{"formula": "W(110)-(2×1) with 0.5 ML of O in threefold hollow sites", "case": "surface W atom (bonded to 2 O and 10 W, and to S of the adsorbate; 1.2 Å below the adsorbate-free surface's top heavy atom) beside the adsorbed product of the step H2S → SH* + H* (H2S dissociates at a bond to H), coverage 0.88 per nm²", "xc": "r²SCAN+rVV10", "remark": "the product may have lower forms", "length of the shortest tungsten–oxygen bond [Å]": 2.04, "longest W–O bond [Å]": 2.08, "shortest W–W bond [Å]": 2.67, "W-W bond length (max) [Å]": 3.22, "distance from surface W to the bonded S atom of the adsorbate [Å]": 2.87}